DFT results

4-layer stack of InSe in AbbA CaaC AccA CaaC stacking, sites lettered from the bottom, anions in capitals by optB86b-vdW (remark: not checked against measurements) -> theoretical band gap 0.7 eV
polar Pca2₁ phase of HfO2 with 3.12 cat.% Ba and compensating vacancies on 1.56% of O sites, (001) film at 0% biaxial strain, one quasi-random Hf31BaO63 cell, uniform polarization reversal with oxygen crossing the cation planes, through Pbcm by HSE06 on r²SCAN+rVV10 geometries -> theoretical band gap (at the transition state) 5.1 eV
wurtzite-type AlN with calcium substituted on 12.5% and zirconium on 12.5% of the cation sites, stress-free, one quasi-random Al36Ca6Zr6N48 cell by DFT-r2SCAN (remark: the same calculation in HSE06 missed its lab check) -> theoretical band gap (counting any defect levels) 1.8 eV
gadolinium and germanium co-doped monoclinic HfO2 (P21/c) on 12.5% and 6.25% of cation sites respectively, with 3.12% of O sites vacant for charge compensation, stress-free, one quasi-random Hf26Gd4Ge2O62 cell by DFT-HSE06 (remark: not checked against measurements; a more distorted form of the stress-free monoclinic phase is lower; 4f levels left out) -> theoretical band gap (counting any defect levels) 5.3 eV
wurtzite-type GaN with zinc substituted on 25% and titanium on 25% of the cation sites, stress-free, one quasi-random Ga24Zn12Ti12N48 cell by DFT (LDA) (remark: the same calculation in HSE06 missed its lab check) -> theoretical band gap (counting any defect levels) 1.1 eV
(010)-oriented 180° domain boundary in polar orthorhombic ZrO2, space group Pca2_1, with the tetragonal pattern reversed and the polar layers shifted by half a cell, strained across the polar axis by -1.5% along a and 0% along b by HSE06 on r²SCAN+rVV10 geometries (remark: not checked against measurements) -> theoretical band gap (of a single domain, on the supercell's k-mesh) 5.6 eV, theoretical band gap (with the walls, on the supercell's k-mesh) 5.4 eV, valence band edge relative to a single domain's 0.08 eV, conduction band edge relative to a single domain's -0.09 eV
van der Waals heterostructure of monolayer GaS on polar monolayer Ga2S3 (α-In2Se3 structure), 1×1 on 1×1 cells, the polar layer strained to fit, the polar layer's dipole towards GaS, which lies on its fourfold side by HSE06 on r²SCAN+rVV10 geometries (remark: not checked against measurements) -> theoretical band gap 2.2 eV
indium-doped wurtzite AlN (41.7% of cation sites), stress-free, one quasi-random Al28In20N48 cell by DFT (LDA) (remark: the same calculation in HSE06 missed its lab check) -> theoretical band gap (counting any defect levels) 1.8 eV
ZrO2 (polar orthorhombic, Pca2_1) with Y on 6.25% of cation sites and O-site vacancies of which 1.56% of O sites are compensating and 1.56% uncompensated, stress-free, one quasi-random Zr30Y2O62 cell by HSE06 on r²SCAN+rVV10 geometries (remark: not checked against measurements) -> theoretical band gap (counting any defect levels) 2.1 eV
wurtzite AlN with substitutional Mg (2.08% of cations) and substitutional O (2.08% of anions), stress-free, one quasi-random Al47MgN47O cell, uniform polarization reversal through the layered hexagonal structure by HSE06 on r²SCAN+rVV10 geometries -> theoretical band gap (at the transition state) 4.6 eV
Ca-substituted perovskite SrTiO3 (1 Ca on Sr sites per 8 formula units), stress-free, space group P1 by DD-PBE0 on r²SCAN+rVV10 geometries (remark: not checked against measurements) -> theoretical band gap 3.5 eV
anatase TiO2 with 1 Pb for Ti and 1 O vacancy in 8 formula units, lowest arrangement found, stress-free, space group Cm by DD-PBE0 on r²SCAN+rVV10 geometries (remark: not checked against measurements; the anatase cell is partly reconstructed) -> theoretical band gap 3.5 eV
WS2 (5 layers, AbA BcB CaC AbA BcB stacking order), sites lettered from the bottom, anions in capitals by rev-vdW-DF2 (remark: not checked against measurements) -> theoretical band gap 1.0 eV
indium-doped wurtzite GaN (8.33% of cation sites), (0001) film at +2% biaxial strain, one quasi-random Ga44In4N48 cell by r²SCAN+rVV10 (remark: the same calculation in HSE06 missed its lab check) -> theoretical band gap (counting any defect levels) 1.8 eV
aluminum-doped tetragonal Hf0.5Zr0.5O2 (space group P42/nmc) with Al on 6.25% of its cation sites and compensating vacancies on 1.56% of its O sites, clamped to the polar phase's (001) plane at -1% biaxial strain, in its own lowest orientation, one quasi-random Hf15Zr15Al2O63 cell by HSE06 on r²SCAN+rVV10 geometries (remark: not checked against measurements) -> theoretical band gap (counting any defect levels) 5.7 eV
(Al + Ta)-doped rutile TiO2 (8-f.u. cell, Ti sites substituted with 1 Al and 1 Ta), lowest arrangement found, (110) film at +2% biaxial strain, space group P1 by r²SCAN+rVV10 (remark: not checked against measurements; for one orientation of the dopants) -> theoretical band gap 2.4 eV
La-alloyed layered hexagonal AlN (buckling fixed at zero) with an overall La cation fraction of 16.7% and layer-by-layer dopant filling of contiguous basal planes, stress-free, Al40La8N48 cell by HSE06 on r²SCAN+rVV10 geometries (remark: this method missed its lab check) -> theoretical band gap (counting any defect levels) 1.6 eV
anatase TiO2 supercell of 12 formula units with 2 Ti replaced by Ga and 1 O vacancy, lowest arrangement found, stress-free, space group C2/m by HSE06 on r²SCAN+rVV10 geometries (remark: not checked against measurements) -> theoretical band gap 4.2 eV
gadolinium-doped wurtzite AlN (16.7% of cation sites), (0001) film at +1% biaxial strain, one quasi-random Al40Gd8N48 cell by DFT-r2SCAN (remark: the same calculation in HSE06 missed its lab check; 4f levels left out) -> theoretical band gap (counting any defect levels) 3.7 eV
Al-doped ferroelectric HfO2 (Pca21, 6.25% cation substitution, 1.56% of O sites vacant for charge compensation) with dopants filling adjacent (001) cation planes one after another, stress-free, Hf30Al2O63 cell, lowest unconstrained path found for polarization reversal in 32 formula units by HSE06 on r²SCAN+rVV10 geometries -> theoretical band gap (at the transition state) 5.9 eV
anatase modification of TiO2, (100) film at -3% biaxial strain, space group Imma by HSE06 on r²SCAN+rVV10 geometries (remark: not checked against measurements; its symmetry isn't settled) -> theoretical band gap 3.7 eV
tetragonal polymorph of Hf0.5Zr0.5O2 (P42/nmc) with 6.25% of its cation sites taken by Y and 6.25% by Ta, stress-free, one quasi-random Hf14Zr14Y2Ta2O64 cell by DFT-HSE06 (remark: not checked against measurements; the tetragonal cell is distorted, and is tetragonal only on average) -> theoretical band gap (counting any defect levels) 5.7 eV
perovskite LaScO3, (001) film at 0% biaxial strain, space group Pnma by HSE06 on r²SCAN+rVV10 geometries (remark: not checked against measurements) -> theoretical band gap 5.9 eV
anatase TiO2 supercell of 12 formula units with 2 Mg and 4 Ta substituting for Ti, lowest arrangement found, stress-free, space group P-1 by DD-PBE0 on r²SCAN+rVV10 geometries (remark: not checked against measurements) -> theoretical band gap 4.3 eV